Computed values

Ti$_2$HfN$_2$O (I4mm, No. 107) was studied in DFT-PBE (remark: doubtful: it includes the strain energy of another functional's geometry), where its ΔH$_f$ equals -1.99 eV per atom. Al$_4$GeO$_8$ (C2/m, No. 12) was studied in MACE-MPA-0+D3(BJ) (machine-learned potential), where its ΔH$_f$ equals -2.92 eV per atom. Sr4Al3InSn4 (P3m1) was studied in LAK (remark: doubtful: it includes the strain energy of another functional's geometry), where its ΔH$_f$ equals -0.42 eV per atom. Within DFT (LDA), WMo3S2Te6 (Pm) (remark: doubtful: it includes the strain energy of another functional's geometry) is found to have a ΔH$_f$ of -0.38 eV per atom. Within DFT-PBE, InScN$_2$ (C2/m, No. 12) (remark: doubtful: it includes the strain energy of another functional's geometry) is found to have a ΔH$_f$ of -0.75 eV per atom. Within DFT (LDA), CdI$_2$ (R3m, No. 160) (remark: doubtful: it includes the strain energy of another functional's geometry) is found to have a ΔH$_f$ of -0.87 eV per atom. Measurements on CdI2 (phase not stated) find a formation enthalpy of -48 kcal/mol (298 K). Within DFT (LDA), GaIn$_3$Se$_4$ (Cm, No. 8) (remark: doubtful: it includes the strain energy of another functional's geometry) is found to have a ΔH$_f$ of -0.47 eV per atom. Within DFT-PBE, Nb4P4Se3S (C2) (remark: doubtful: it includes the strain energy of another functional's geometry) is found to have a ΔH$_f$ of -0.72 eV per atom. Within DFT-PBE, Na$_2$CsBO$_3$ (Pmmn, No. 59) is found to have a ΔH$_f$ of -1.93 eV per atom. GeSc$_2$SeTe$_3$ (Imm2, No. 44) was studied in DFT-PBE (remark: doubtful: it includes the strain energy of another functional's geometry), where its ΔH$_f$ equals -0.87 eV per atom. A sheet of SnBiSbTe4 (R-3m) (1 layer) was studied in rVV10, where its ΔH$_f$ equals -0.15 eV per atom. Pt$_2$PBr (R3m, No. 160) was studied in DFT-PBE (remark: doubtful: it includes the strain energy of another functional's geometry), where its ΔH$_f$ equals -0.21 eV per atom. GaIn$_2$As$_3$ (P3m1, No. 156) was studied in PBE+D3(BJ) (remark: doubtful: it includes the strain energy of another functional's geometry), where its ΔH$_f$ equals -0.20 eV per atom. MnMgN$_2$ (I-42d, No. 122) was studied in MACE-MPA-0 (machine-learned potential), where its ΔH$_f$ equals -0.52 eV per atom. Within PBEsol+D3(BJ), Ga$_2$SeS (P-6m2, No. 187) is found to have a ΔH$_f$ of -0.65 eV per atom. SnSi$_6$C$_7$ (R3m, No. 160) was studied in DFT-PBEsol, where its ΔH$_f$ equals -0.04 eV per atom. MgCd2Zn3S3Se3 (P31m) was studied in r²SCAN+rVV10, where its ΔH$_f$ equals -0.93 eV per atom. Fe7Co5Ni2 (Cmmm) was studied in MACE-MPA-0 (machine-learned potential), where its ΔH$_f$ equals -0.02 eV per atom. ScBaO$_2$I (Cmcm, No. 63) was studied in DFT-PBEsol, where its ΔH$_f$ equals -2.84 eV per atom. Within PET-MAD-S 1.6 (machine-learned potential), ZnGePAs (R3m, No. 160) is found to have a ΔH$_f$ of -0.23 eV per atom. Within DFT (LDA), In$_4$ZnMgO$_8$ (F-43m, No. 216) is found to have a ΔH$_f$ of -1.98 eV per atom. Within rev-vdW-DF2, a sheet of TiHf$_3$S$_8$ (P2/m, No. 10) (1-layer) is found to have a ΔH$_f$ of -1.59 eV per atom. Within MACE-MPA-0+D3(BJ) (machine-learned potential), tetragonal BaCaSn2O6 (I-42m) is found to have a ΔH$_f$ of -2.45 eV per atom. Within DFT-PBEsol, AlNiReLu (F-43m, No. 216) is found to have a ΔH$_f$ of -0.03 eV per atom.